Compound & Space group & Theory & Result \\
\hline
RbSb2O3Br & R3m, No. 160 & r2SCAN+rVV10 & average volume per atom 24.3 A^3/atom \\
KBe2F5 & P31m & r2SCAN+rVV10 & average volume per atom 11.9 A^3/atom \\
RuAgF8 & P-1, No. 2 & DFT (PBE) & average volume per atom 16.5 A^3/atom \\
CrNaF4 & P-421m, No. 113 & DFT (r2SCAN) & ρ 3.40 g/cm³; signed distance to the hull of all other phases (positive above) 7 meV per atom; cohesive energy (E_coh) 4.44 eV atom⁻¹ \\